[a collision-limit estimate on ωB97M(2)//PBE0-D3(BJ) with Lindemann falloff] the gas-phase reaction SiH3I → SiH2I + H (remark: not checked against measurements): log10(k_max / s⁻¹) at 300 °C in 100 Pa N2, with k_max an upper bound on the rate constant = -20.2
[a collision-limit estimate on r2SCAN-D4//PBE0-D3(BJ) with Lindemann falloff] the gas-phase reaction Rh(cod)Cp → RhCp + cod, cod: 1,5-cyclooctadiene (remark: not checked against measurements; the products need a change of spin): log10(k_max / s⁻¹) at 300 °C in 100 Pa N2, with k_max an upper bound on the rate constant = -14.4